DFT results

Compound	Space group	Case	Theory	Result
Hf2Zr7	P-62m	(10-10) surface, 14.9 Å film	DFT-r2SCAN	surface energy 1.83 J/m²
SrZnInGa2	C2	-	DFT-PBEsol	volume 21.6 Å³ per atom